Calculated properties

compound, space group, system, method, result
NpK3F6, No. 14, neptunium-237 Mössbauer spectra, DFT-r2SCAN, isomer shift against NpAl2 (Np) 35 mm/s
EuThTe6, Amm2, -, DFT-HSE06, computed band gap 0.0 eV
MgPtZn, P-62m, -, DFT-r2SCAN, states at the Fermi level per eV per atom of its element (Pt 5d) 0.15; states at the Fermi level per eV per atom of its element (Zn 3d) 0.009
GaSrSi, No. 187, -, DFT-r2SCAN, colour CIELAB (L*) 67; colour CIELAB (a*) -5; colour CIELAB (b*) -10; colour CIELAB (C*) 12